We ran MACE-MPA-0 (machine-learned potential) on monoclinic Co3Pd (C2/m) (ε_biax = -0.75% in the (001) plane) and found that its energy difference ΔE with respect to the unstrained lattice is 1.570 meV per atom and its mean in-plane normal stress in the tension-positive convention is -2.800 GPa.

We ran r²SCAN+rVV10 on a freestanding sheet of Hf3SnSe2S6 (in-plane strain: +1.5%, biaxial) and found that its energy difference ΔE with respect to the unstrained lattice is 4.974 meV per atom and its avg. in-plane σ_2D (tension > 0) is 1.332 N/m.

When trigonal SnSi3O8 (P3) (ε_biax = -1.5% in the (0001) plane) is calculated with PET-OMAD-S (machine-learned potential), the energy difference ΔE with respect to the unstrained lattice is 1.206 meV per atom and the mean in-plane normal stress in the tension-positive convention is -0.797 GPa.

When orthorhombic Ga5P2As3 (Imm2) (uniaxially strained by +2% along [010]) is calculated with PET-OMAD-S (machine-learned potential), the energy difference ΔE with respect to the unstrained lattice is 2.806 meV per atom and the uniaxial tensile stress (negative in compression) is 2.056 GPa.